First-principles data

Compound & Space group & System & Theory & Result \\
\hline
InNi$_2$Sc$_2$ & - & (100) film, roughly 7 angstroms thick, using the ordered phase's crystallographic axes, outermost nickel atoms replaced by iron & vdW-DF2 & net magnetic moment 0.36 μB/atom \\
Ga$_4$InP$_3$NSb & Cm & - & PET-OMat-S (machine-learned potential) & longitudinal speed of sound in a polycrystal 5.106 km/s; transverse speed of sound in a polycrystal 2.913 km/s; elastic Debye temperature 348.0 K \\
BiSr$_2$RbO$_5$ & Immm & - & PBEsol & shear modulus (Hill average) 43.10 GPa; Young's modulus (Hill average) 110.7 GPa; Poisson's ratio (Hill average) 0.284; longitudinal speed of sound in a polycrystal 4.899 km/s; transverse speed of sound in a polycrystal 2.691 km/s \\
Ta5Pd & Cmmm & (100) surface, 9.2 Å film & r2SCAN-L & density of states within about 0.2 eV of the Fermi level 1.111 states/eV per atom \\